DFT results

DFT-r2SCAN run on cesium tantalate (CsTaO3) (#99) finished: electronic contribution to the dielectric constant = 3.60, lowest optical phonon frequency at Γ = 79 cm⁻¹, highest Γ-point phonon frequency including LO–TO splitting = 909 cm⁻¹